When triclinic Sb8Se3S9 [P-1] is calculated with r²SCAN+rVV10, the bulk modulus B is 29 GPa. We ran r2SCAN on cubic Ba4NaB3N6 [Im-3m] and found that its bulk modulus B is 68 GPa.